DFT (PBEsol) gives ordered Al₀.₇₅Ga₀.₂₅P₀.₂₅As₀.₇₅ in No. 160 a G_Hill of 41.82 GPa, a Hill Young's modulus EH of 105.7 GPa, an elastic constant C11 of 137.7 GPa, an elastic constant C12 of 46.29 GPa and an elastic constant C13 of 38.60 GPa.
rigid-ion Morse (force field) predicts that Zn₃Ca₂O₅ in No. 166 has a G_Hill of 72.46 GPa, a Hill Young's modulus EH of 187.0 GPa, an elastic constant C11 of 223.8 GPa, an elastic constant C12 of 113.0 GPa, an elastic constant C13 of 96.97 GPa and an elastic constant C33 of 282.1 GPa.
PET-OMat-S+D3(BJ) (machine-learned potential) predicts that AlInGa4P2As4 in C222 has a G_Hill of 37.59 GPa, a Hill Young's modulus EH of 95.37 GPa, a maximum zone-centre phonon frequency ω_max of the modelled cell of 379.3 cm^-1, a mixing enthalpy with respect to I4̄m2 InGa₂PAs₂ and I4̄m2 AlGa₂PAs₂ of 0.357 meV atom⁻¹, a Poisson's ratio νH in the Hill approximation of 0.269 and a hardness (Vickers, empirical estimate) of 5.676 GPa.
DFT (PBEsol) predicts that CdCsSb in No. 194 has a G_Hill of 14.13 GPa, a Hill Young's modulus EH of 35.13 GPa, an elastic constant C11 of 60.71 GPa, an elastic constant C12 of 24.71 GPa, an elastic constant C13 of 7.66 GPa and an elastic constant C33 of 27.18 GPa.
PET-OMat-S (machine-learned potential) gives Sc₄Si₃ in No. 220 a G_Hill of 47.89 GPa, a Hill Young's modulus EH of 120.7 GPa, an elastic constant C11 of 178.5 GPa, an elastic constant C12 of 36.85 GPa, an elastic constant C44 of 36.67 GPa and a maximum zone-centre phonon frequency ω_max of the modelled cell of 321.7 cm^-1.
PET-MAD-S 1.6 (machine-learned potential) predicts that InRu₃Sc₂ in No. 65 has a G_Hill of 67.90 GPa, a Hill Young's modulus EH of 176.8 GPa, a Poisson's ratio νH in the Hill approximation of 0.301, a longitudinal wave velocity of the polycrystalline aggregate of 5.266 km/s, a polycrystalline transverse sound velocity of 2.807 km/s and an elastic-constant Debye temperature TD of 368.1 K.
DFT (PBEsol) gives In₂CdGeSbAs₃ in No. 8 a G_Hill of 25.00 GPa, a Hill Young's modulus EH of 64.98 GPa, a maximum zone-centre phonon frequency ω_max of the modelled cell of 247.7 cm^-1, a mixing enthalpy with respect to I4̄2m CdIn₂GeAs₄ and I4̄2m CdIn₂GeSb₄ of 11.16 meV atom⁻¹, a Poisson's ratio νH in the Hill approximation of 0.299 and a longitudinal wave velocity of the polycrystalline aggregate of 3.937 km/s.
DFT (PBEsol) predicts that GeSiO4 in C2221 has a G_Hill of 29.88 GPa, a Hill Young's modulus EH of 55.30 GPa, a maximum zone-centre phonon frequency ω_max of the modelled cell of 1094 cm^-1, a Poisson's ratio νH in the Hill approximation of -0.074, a longitudinal wave velocity of the polycrystalline aggregate of 4.236 km/s and a polycrystalline transverse sound velocity of 3.098 km/s.
PET-OMAD-S (machine-learned potential) gives HfSi in Fm-3m a G_Hill of 48.27 GPa, a Hill Young's modulus EH of 127.8 GPa, an elastic constant C11 of 311.8 GPa, an elastic constant C12 of 25.71 GPa, an elastic constant C44 of 18.41 GPa and a Poisson's ratio νH in the Hill approximation of 0.324.
SevenNet-0 (machine-learned potential) gives GaHg₂CuSe₄ in No. 82 a G_Hill of 13.86 GPa, a Hill Young's modulus EH of 38.02 GPa, an elastic constant C11 of 61.87 GPa, an elastic constant C12 of 44.30 GPa, an elastic constant C13 of 43.36 GPa and an elastic constant C33 of 58.90 GPa.
SevenNet-0+D3(BJ) (machine-learned potential) gives Sr2CaMoO6 in C2/m a G_Hill of 40.80 GPa, a Hill Young's modulus EH of 109.3 GPa, a Poisson's ratio νH in the Hill approximation of 0.339, a longitudinal wave velocity of the polycrystalline aggregate of 5.896 km/s, a polycrystalline transverse sound velocity of 2.909 km/s and an elastic-constant Debye temperature TD of 403.2 K.
DFT (PBEsol) gives ordered LiBr₀.₂I₀.₈ in No. 139 a G_Hill of 15.08 GPa, a Hill Young's modulus EH of 37.12 GPa, an elastic constant C11 of 43.99 GPa, an elastic constant C12 of 12.27 GPa and an elastic constant C13 of 13.26 GPa.
MACE-MPA-0 (machine-learned potential) gives CdAgCuGeS₂Te₂ in No. 1 a G_Hill of 14.23 GPa, a Hill Young's modulus EH of 38.54 GPa, a maximum zone-centre phonon frequency ω_max of the modelled cell of 290.6 cm^-1, a mixing enthalpy with respect to C2 Cu₂CdGeS₂Te₂ and C2 Ag₂CdGeS₂Te₂ of -1.336 meV atom⁻¹, a Poisson's ratio νH in the Hill approximation of 0.354 and a longitudinal wave velocity of the polycrystalline aggregate of 3.443 km/s.
vdW-DF-cx predicts that NaAsSe₂ in No. 166 has a G_Hill of 26.33 GPa, a Hill Young's modulus EH of 65.00 GPa, an elastic constant C11 of 88.33 GPa, an elastic constant C12 of 21.17 GPa and an elastic constant C13 of 23.45 GPa.
PET-OMAD-S (machine-learned potential) gives Be₃MgO₄ in No. 8 a G_Hill of 85.04 GPa, a Hill Young's modulus EH of 219.5 GPa, a maximum zone-centre phonon frequency ω_max of the modelled cell of 865.4 cm^-1, a mixing enthalpy with respect to P63mc BeO and P63mc MgO of 134.7 meV atom⁻¹, a Poisson's ratio νH in the Hill approximation of 0.290 and a longitudinal wave velocity of the polycrystalline aggregate of 9.872 km/s.
DFT (PBEsol) gives InK₅O₄ in No. 10 a G_Hill of 4.04 GPa, a Hill Young's modulus EH of 10.25 GPa, a Poisson's ratio νH in the Hill approximation of 0.270, a longitudinal wave velocity of the polycrystalline aggregate of 2.174 km/s, a polycrystalline transverse sound velocity of 1.221 km/s and an elastic-constant Debye temperature TD of 142.3 K.
MACE-MPA-0 (machine-learned potential) predicts that In₃Pd₃Pt₃Sc₂Zr in No. 44 has a G_Hill of 26.70 GPa, a Hill Young's modulus EH of 74.65 GPa, a maximum zone-centre phonon frequency ω_max of the modelled cell of 190.7 cm^-1, a Poisson's ratio νH in the Hill approximation of 0.398, a longitudinal wave velocity of the polycrystalline aggregate of 3.794 km/s and a polycrystalline transverse sound velocity of 1.562 km/s.
DFT (PBEsol) gives Ga2Al5As5Sb2 in R3m a G_Hill of 36.79 GPa, a Hill Young's modulus EH of 92.95 GPa, an elastic constant C11 of 121.4 GPa, an elastic constant C12 of 41.13 GPa and an elastic constant C13 of 33.63 GPa.
PET-MAD-S 1.6+D3(BJ) (machine-learned potential) predicts that Li₅PS in No. 123 has a G_Hill of 42.45 GPa, a Hill Young's modulus EH of 95.89 GPa, an elastic constant C11 of 115.6 GPa, an elastic constant C12 of -5.77 GPa, an elastic constant C13 of 23.48 GPa and an elastic constant C33 of 75.43 GPa.
PET-OMat-S (machine-learned potential) gives MoFe5 in C2/m a G_Hill of 78.82 GPa, a Hill Young's modulus EH of 205.2 GPa, a Poisson's ratio νH in the Hill approximation of 0.301, a longitudinal wave velocity of the polycrystalline aggregate of 5.698 km/s, a polycrystalline transverse sound velocity of 3.037 km/s and an elastic-constant Debye temperature TD of 439.4 K.
PET-OMAD-S (machine-learned potential) predicts that Al₄Ga₃P₃As₄ in No. 160 has a G_Hill of 38.51 GPa, a Hill Young's modulus EH of 98.13 GPa, an elastic constant C11 of 132.7 GPa, an elastic constant C12 of 47.55 GPa, an elastic constant C13 of 37.65 GPa and an elastic constant C33 of 140.4 GPa.
SevenNet-0 (machine-learned potential) predicts that Ti₂CO in No. 164 has a G_Hill of 77.56 GPa, a Hill Young's modulus EH of 206.6 GPa, an elastic constant C11 of 293.2 GPa, an elastic constant C12 of 146.5 GPa, an elastic constant C13 of 162.1 GPa and an elastic constant C33 of 323.2 GPa.
DFT (PBEsol) predicts that ordered Sn₀.₂₅Si₀.₇₅ in No. 10 has a G_Hill of 43.05 GPa, a Hill Young's modulus EH of 108.0 GPa, a Poisson's ratio νH in the Hill approximation of 0.255, a hardness (Vickers, empirical estimate) of 6.501 GPa, a longitudinal wave velocity of the polycrystalline aggregate of 6.009 km/s and a polycrystalline transverse sound velocity of 3.448 km/s.
PET-OMat-S (machine-learned potential) predicts that Ni₄PdMo in No. 216 has a G_Hill of 104.9 GPa, a Hill Young's modulus EH of 270.9 GPa, an elastic constant C11 of 333.9 GPa, an elastic constant C12 of 157.1 GPa, an elastic constant C44 of 117.6 GPa and a Poisson's ratio νH in the Hill approximation of 0.291.
DFT (PBEsol) predicts that ordered Zn₀.₅Hg₀.₅Se₀.₇₅Te₀.₂₅ in No. 156 has a G_Hill of 18.15 GPa, a Hill Young's modulus EH of 48.86 GPa, an elastic constant C11 of 75.21 GPa, an elastic constant C12 of 42.07 GPa, an elastic constant C13 of 35.88 GPa and an elastic constant C33 of 99.95 GPa.
MACE-MPA-0 (machine-learned potential) predicts that Sn3C2Ge in Imm2 has a G_Hill of 34.89 GPa, a Hill Young's modulus EH of 92.91 GPa, a Poisson's ratio νH in the Hill approximation of 0.332, a hardness (Vickers, empirical estimate) of 5.268 GPa, a longitudinal wave velocity of the polycrystalline aggregate of 4.704 km/s and a polycrystalline transverse sound velocity of 2.361 km/s.
PET-OMAD-S (machine-learned potential) predicts that LaNi2P2 in I4/mmm has a G_Hill of 67.47 GPa, a Hill Young's modulus EH of 170.4 GPa, an elastic constant C11 of 251.3 GPa, an elastic constant C12 of 84.38 GPa, an elastic constant C13 of 83.33 GPa and an elastic constant C33 of 129.7 GPa.
MACE-MPA-0 (machine-learned potential) predicts that ordered InSn₀.₅Ge₀.₅As in No. 1 has a G_Hill of 8.99 GPa, a Hill Young's modulus EH of 24.80 GPa, a Poisson's ratio νH in the Hill approximation of 0.379, a longitudinal wave velocity of the polycrystalline aggregate of 2.782 km/s, a polycrystalline transverse sound velocity of 1.226 km/s and an elastic-constant Debye temperature TD of 138.3 K.
DFT-LDA gives Bi₄P₂Se₃ in No. 164 a G_Hill of 37.13 GPa, a Hill Young's modulus EH of 90.94 GPa, an elastic constant C11 of 119.5 GPa, an elastic constant C12 of 29.90 GPa and an elastic constant C13 of 34.28 GPa.
PET-OMAD-S (machine-learned potential) predicts that MoMgN₂ in No. 194 has a G_Hill of 197.8 GPa, a Hill Young's modulus EH of 470.1 GPa, an elastic constant C11 of 546.6 GPa, an elastic constant C12 of 148.5 GPa, an elastic constant C13 of 84.42 GPa and an elastic constant C33 of 537.2 GPa.
PET-OMat-S+D3(BJ) (machine-learned potential) predicts that NaBeAs in P-6m2 has a G_Hill of 35.25 GPa, a Hill Young's modulus EH of 85.37 GPa, a ΔE relative to P63/mmc of 21.35 meV atom⁻¹ and a Poisson's ratio νH in the Hill approximation of 0.211.
PET-OMAD-S (machine-learned potential) predicts that Ca2AuPd in P4/mmm has a G_Hill of 24.13 GPa, a Hill Young's modulus EH of 63.53 GPa, an elastic constant C11 of 93.10 GPa, an elastic constant C12 of 33.18 GPa, an elastic constant C13 of 46.25 GPa and an elastic constant C33 of 81.13 GPa.